tetragonal ScSnSe2I in I-4m2, No. 119, (100) surface plane, slab thickness = 4.5 Å by BLYP (remark: doubtful: it includes the strain energy of another functional's geometry) -> γ_surf 0.1 J/m2
wurtzite ZnO in P63mc by PBEsol -> lattice parameter a 3.230 Å, unit-cell parameter c 5.214 Å, density 5.737 g/cm3, ⟨d_NN⟩ 1.969 Å, minimum interatomic distance 1.969 Å [observed: a = 3.25, c = 5.21 Å (wurtzite, 300 K), density = 5.68 g/cm³ (zincite, specific gravity)]
chalcopyrite MgSnAs2 in I-42d, No. 122, (110) surface plane, slab thickness = 4.3 Å by PBEsol -> electron affinity (EA) 4.2 eV
tetragonal Li2LuCl5 in I4/m, No. 87, (100) surface plane, slab thickness = 12.1 Å by LDA -> ionization potential 7.4 eV
TaNb3O8 in Cmmm, (010) surface, 10.5 Å film by PBE -> ⟨d_NN⟩ 1.973 Å, geometric slab thickness excluding atomic radii 9.604 Å, minimum interatomic distance 1.859 Å
KO3Cl phase II in R3m, (11-20) surface, 14.3 Å film by PBEsol -> γ_surf 0.1 J/m2
rock-salt ZrC in Fm-3m, No. 225, (001) surface plane, slab thickness = 9.3 Å by MACE-MPA-0 (machine-learned potential) -> γ_surf 2.1 J/m2 [observed: ZrC (Fm-3m): mean surface energy = 0.9 J/m²]
Bi-I by LDA -> DOS within ~0.4 eV of E_F 0.236 states/eV per atom
monoclinic BaSrAl7Ga in Cm, No. 8 by PBE -> average nearest-neighbor distance around Ga (CN = 4) 2.681 Å, average nearest-neighbor distance around Al (CN = 4) 2.698 Å
tetragonal TiRhCoAl in P4mm, No. 99, neutral aluminum vacancy (V_Al), 32 atoms/cell by SCAN -> DOS within ~0.4 eV of E_F 0.512 states/eV per atom
KCoMnAs2 in I-4m2 by PBEsol -> net magnetization 0.3 Bohr magnetons per atom
InAlSb2 in R3m, (11-20) surface, 4.5 Å film by PBE -> ionization potential 5.0 eV
orthorhombic V2HfTa2C5 in Imm2, No. 44 by PBE -> volume 11 Å3/atom
rhombohedral BeGePAs in R3m, No. 160, (11-20) surface plane, slab thickness = 7.6 Å by LDA -> calculated direct band gap 0.687 eV
Al3PAsSb in Cm by r2SCAN -> calculated direct band gap 1.145 eV
tetragonal Mg2SnSiN4 in I-4, No. 82 by PET-MAD-S 1.6 (machine-learned potential) -> volume 12 Å3/atom
C15 HfFe2 by PBEsol -> DOS within ~0.4 eV of E_F 0.822 states/eV per atom, spin polarization around the Fermi energy -9.14 %, largest atomic spin magnetic moment 1.871 μ_B
TiSTe, sheet, under +3% of biaxial strain in its plane by PBEsol -> lattice parameter a 3.626 Å, geometric thickness (center to center of the outermost atoms) 3.016 Å
CdI2-type MgI2 by revPBE -> calculated bandgap 3.6 eV
WMo2S3Se3, sheet by PBEsol -> lattice parameter a 3.203 Å, lattice constant b 16.64 Å, ⟨d_NN⟩ 2.433 Å, geometric thickness (center to center of the outermost atoms) 3.406 Å, average nearest-neighbor distance around Mo (CN = 6) 2.463 Å
orthorhombic ordered Ge0.5Si0.5O2 in C222_1, No. 20, substitutional indium impurity at the germanium site (In_Ge), on 1 of 4 sublattice sites by PBE -> total spin moment m_s of the cell 1 μ_B, largest atomic spin magnetic moment 0.112 μ_B
monoclinic ordered Cd0.5Zn0.5Cl2 in C2/m, No. 12, nanosheet, 2-layer slab by PBEsol+D3(BJ) -> cleavage energy E_cl 0.4 J/m2
tetragonal ordered Sc0.5In0.5N in I4_1/amd, No. 141 by GLLB-SC -> calculated bandgap 2.6 eV
trigonal KAgBr2 in P-3m1, No. 164, (10-10) surface plane, slab thickness = 14.7 Å by PBE+D3 -> calculated bandgap 2.1 eV